Simulation summary

TaPt2 in Immm
functional: HSE
density of states within about 0.2 eV of the Fermi level: 0.419 states/eV per atom
mean Fermi velocity: 7.422 10⁵ m/s
shear modulus (Hill average): 115.7 GPa
Young's modulus (Hill average): 305.2 GPa
Poisson's ratio (Hill average): 0.318
longitudinal speed of sound in a polycrystal: 4.643 km/s

Mg₃RhAl₃Si₂ in P6̄2m, no. 189
functional: r²SCAN
density of states within about 0.2 eV of the Fermi level: 0.365 states/eV per atom

AuMgBi in C2/m, no. 12, cell parameters taken from AgMgBi
functional: GGA-PBEsol
density of states within about 0.2 eV of the Fermi level: 0.314 states/eV per atom

WAs2 in C2/m, +1.2% biaxial strain in the (010) plane
functional: v2-sregTM
density of states within about 0.2 eV of the Fermi level: 0.396 states/eV per atom

AgTlSe₂ in R3̄m, no. 166, biaxially strained by +2.4% in the (112̄0) plane
functional: HSE
remark: doubtful: the cells may differ in a second way, such as a distortion that only some of them made, so their differences needn't come from the stated change
density of states within about 0.2 eV of the Fermi level: 0.086 states/eV per atom
energy relative to the unstrained cell: -7.365 meV/atom
mean in-plane stress, positive in tension: 1.238 GPa

Hf3S2Se2Te2 in P3m1, -0.75% biaxial strain in the (0001) plane
functional: rVV10
density of states within about 0.2 eV of the Fermi level: 0.241 states/eV per atom
energy relative to the unstrained cell: 1.139 meV/atom
mean in-plane stress, positive in tension: -0.823 GPa

CuAuSn in I4/mmm, no. 139, under uniaxial strain of +4.5% in the [110] direction, other dimensions fixed
functional: r²SCAN
density of states within about 0.2 eV of the Fermi level: 0.305 states/eV per atom
energy relative to the unstrained cell: 12.25 meV/atom
uniaxial stress, positive in tension: 4.436 GPa

Rh₃PtAl₄ in Pmmm, no. 47, external pressure of 6 GPa
functional: r2SCAN+D3(BJ)+SOC
density of states within about 0.2 eV of the Fermi level: 0.248 states/eV per atom

Co7Ag in Fm-3m, on the lattice of Co7Cu
functional: LDA (VWN)
density of states within about 0.2 eV of the Fermi level: 1.210 states/eV per atom
spin polarisation near the Fermi level: -72.98 %
largest spin moment on one atom: 1.620 μB

W₂Mo in Cmcm, no. 63
functional: optB86b-vdW
density of states within about 0.2 eV of the Fermi level: 0.513 states/eV per atom

Au₃ZnGa₂ in P4/mmm, no. 123, cell parameters taken from Ir₃ZnGa₂
functional: GGA-PBEsol
density of states within about 0.2 eV of the Fermi level: 0.207 states/eV per atom
Drude plasma energy (mean over directions): 7.842 eV
Drude plasma energy (in the basal plane): 7.936 eV
Drude plasma energy (along c): 7.651 eV
resistivity times mean free path, ρλ (mean over directions): 10.60 10⁻¹⁶ Ω m²
resistivity times mean free path, ρλ (in the basal plane): 10.24 10⁻¹⁶ Ω m²

YNiGa in P6̄m2, no. 187
functional: optB86b-vdW
density of states within about 0.2 eV of the Fermi level: 0.775 states/eV per atom
mean Fermi velocity: 4.360 10⁵ m/s